First-principles data

At the PBEsol0 level, tetragonal CdZnO2 (P-4m2) shows a theoretical lowest direct bandgap of 2.041 eV.

At the PBEsol level, tetragonal Fe2Pt3Mn3 (P4mm) (remark: doubtful) shows a ΔHf of -0.09 eV per atom.

According to SevenNet-0 (machine-learned potential), rhombohedral YAgOSe (R3m) has an elastic constant C44 of 20.49 GPa, a Poisson's ratio (Hill) of 0.369, a longitudinal sound velocity vl (polycrystalline) of 3.841 km s⁻¹, a S-wave velocity of the polycrystalline material of 1.750 km s⁻¹ and a Debye temperature derived from elastic moduli of 221.9 K.

At the rev-vdW-DF2 level, Sn2TeSe (P4/mmm) shows a bulk modulus K of 46 GPa.

According to r2SCAN, tetragonal ScTaO4 (I-4m2) (remark: doubtful) has an electron effective mass of 0.52 mₑ.

As measured, unstrained HgTe (F-43m) has a shear modulus of 14.6 GPa (290 K, Hill average from single-crystal stiffnesses) and a Young's modulus of 39.4 GPa (290 K, Hill average from single-crystal stiffnesses). According to MACE-MPA-0 (machine-learned potential), wurtzite HgTe (on the lattice of CdTe) has a GH of 12.94 GPa, a VRH Young's modulus of 34.62 GPa, an elastic constant C11 of 56.40 GPa, an elastic constant C12 of 31.23 GPa, an elastic constant C13 of 22.52 GPa and an elastic constant C33 of 55.99 GPa.

At the LDA level, monoclinic BaHfH6 (C2/m) shows a volume of 9.0 Å³ per atom.

According to PBEsol, tetragonal Mg2GeZnO4 (P4mm) has a lowest zone-centre optic mode frequency (negative when imaginary) of -204.3 cm^-1.